Computed values

TaGaP (P4/nmm), on the lattice of TaSiP; HSE03 (remark: without LO-TO splitting); maximum zone-center phonon frequency (no LO-TO splitting) 369 cm^-1